We ran vdW-DF3-opt2 on the (11-20) surface of Ge2SeTe [R3m] (8.2 Å film) and found that its ionization potential (IP) is 5.10 eV.

When the (100) surface of VCr2Mn [I4/mmm] (8.0 Å film) is calculated with DFT-PBEsol, the average nearest-neighbor distance is 2.366 angstrom, the geometric slab thickness excluding atomic radii is 6.067 angstrom and the smallest interatomic separation is 2.306 angstrom.

We ran TM on a C_i^{0} center in GeSi7C2 [R3m] (supercell size: 30 atoms) and found that its electronic DOS in a window of about ±0.4 eV centered on the Fermi energy is 0.133 states/eV per atom.

We ran MEAM (force field) on the (11-20) Al3Pt2 surface [P-3m1] (4.2 Å thick film) and found that its γ_surf is 1.10 J m-2.

We ran DFT-PBEsol on a Vac_Ba^{0} center (14-fold site) in Ga2In3Ba3 [P6_3/mmc] (32-atom supercell, referenced to the pure elements) and found that its formation enthalpy is 2.20 eV.

When Zn4SrO5 [C2/m] is calculated with rigid-ion Morse (force field), the bulk modulus is 108 GPa.

We ran rVV10 on GeSb2Se2Te2 [Cm] and found that its calculated widest band gap in the vicinity of the Fermi level is 0.234 eV and its calculated energy gap between occupied and unoccupied states is 0.234 eV.

We ran OFR2 on a Si_C^{0} center (next to 1 Mo and 5 Ti) in Mo2Ti6SiC3 [C2] (supercell size: 24 atoms) and found that its electronic DOS in a window of about ±0.4 eV centered on the Fermi energy is 0.678 states/eV per atom.

When Al2In2NAs3 [Amm2] is calculated with r²SCAN+D4, the electronic DOS in a window of about ±0.4 eV centered on the Fermi energy is 0.140 states/eV per atom.

We ran DFT-r2SCAN on the (1 0 1) Al2ZnSe4 surface [I-42m] (9.7 Å thick film) and found that its EA is 3.77 eV.

When a Vac_Mn^{0} center in a sheet of MnCrSe4 (supercell size: 36 atoms) is calculated with GAM, the workfunction is 5.43 eV.

We ran DFT-HSE06 on a Vac_Se^{0} center (site 4 of 7) in ZnCd4Mg2Se7 [R3m] (supercell size: 42 atoms) and found that its calculated widest band gap in the vicinity of the Fermi level is 1.768 eV and its calculated energy gap between occupied and unoccupied states is 1.768 eV.